DFT results

r2SCAN+D3(BJ)-ATM run on Cu5Ge in R32, (0001) in-plane biaxial strain of +2.4%, no out-of-plane cell relaxation finished: DOS within ~0.2 eV of EF = 0.294 states/eV per atom, ΔE vs. the undeformed cell = 14.41 meV atom⁻¹, mean in-plane stress σ∥ (positive = tensile) = 7.536 GPa
HSE run on Pd3Cu5 in Cmmm, +1.6% strain applied along the [001] axis (remark: doubtful: it relaxed to a cell whose proportions differ from the given one's by over 8%) finished: DOS within ~0.2 eV of EF = 0.231 states/eV per atom, ΔE vs. the undeformed cell = -1.034 meV atom⁻¹, σ_uniaxial (tensile > 0) = -1.244 GPa